Task: estimate the GFN1-xTB (tight binding) result for B3N2As (I-4m2, No. 119) (uniaxial [110] strain of +2.25%, laterally clamped).
Answer: energy relative to the unstrained structure 6.247 meV per atom and uniaxial stress σ (positive in tension) 10.66 GPa

Q: What does SOGGA give for ordered Mg0.25Hg0.75Se0.25Te0.75 (R3m, No. 160) (-1.6% isotropic strain within the (0001) plane)?
A: The energy relative to the unstrained structure is 3.927 meV per atom and the average in-plane stress (σxx + σyy)/2 (tensile > 0) is -1.209 GPa.

Q: What does r²SCAN give for MgCd4O5 (I4/m) (-1% biaxial strain in the (100) plane)?
A: The energy relative to the unstrained structure is 1.777 meV per atom and the average in-plane stress (σxx + σyy)/2 (tensile > 0) is -2.343 GPa.

Q: What does HSE06 give for YbHgSn (P63mc) (-1% biaxial strain in the (0001) plane)?
A: The energy relative to the unstrained structure is 2.217 meV per atom and the average in-plane stress (σxx + σyy)/2 (tensile > 0) is -1.365 GPa.